crystal, system, theory, remark, activation barrier (from the adsorbed state) [eV], transition-state energy (relative to the separated reactants) [eV], reverse barrier (from the adsorbed products) [eV], "overall barrier (largest rise from any state to a later one, desorption included) [eV]"
β-Si3N4(0001) with 6.0 NH2 and 6.0 NH per nm², "etch step (*N)ZrF3 + H2O(g) → *NH + ZrF3(OH)(g) (H2O breaking the last Zr-N back bond; once the site has reacted with 2 HF; Zr in place of the reacting Si atom; the site also has a dative bond to *NH2), 1.50 nm² cell", HSE06-D3(BJ)//r2SCAN+rVV10, r2SCAN+rVV10 missed its lab check on barriers, 0.60, 0.17, 0.96, 1.80